DFT results

Ga2Ni2Sr (space group Fddd), (001)-oriented surface, 9.4 Å thick by r2SCAN meta-GGA -> DOS near E_F (about ±0.2 eV) 0.612 states/eV per atom
RhIr2Sc4 (space group R-3m), (10-11)-oriented surface, 7.6 Å thick by v2-sregTM -> DOS near E_F (about ±0.2 eV) 0.714 states/eV per atom